Task: estimate the transition-state theory on r2SCAN+rVV10 (no better than guessing on published processes) result for the initial uptake of (cyclopentadienyl)tris(dimethylamido)hafnium after the inhibitor bis(dimethylamino)dimethylsilane (100 Pa; a full layer wherever it stays) on bare Cu(111) versus amorphous SiO2 with 4.1 OH per nm² (precursor at 10 Pa) (remark: this method missed its lab check on sticking probabilities; first steps on ideal surfaces, not a film's selectivity; one patch of a glass that a learned potential made; the slab has a lower form; this approach missed its lab check on selectivity; uptake on Cu(111) may be too high; uptake on SiO2 is rough).
Answer: log10(R_Cu(111)/R_SiO₂) for uptake at 150 °C 8.9, log10(R_Cu(111)/R_SiO₂) for uptake at 250 °C 8.8 and log10(R_Cu(111)/R_SiO₂) for uptake at 350 °C 8.3